{"compound": "Cu4ZnCdSi2S4Se4", "space_group": "P1", "method": "HSE06", "remark": "doubtful: it includes the strain energy of another functional's geometry", "energy of mixing from Cu2ZnSiS2Se2 and Cu2CdSiS2Se2 in the C2 structure [meV/atom]": 4.686}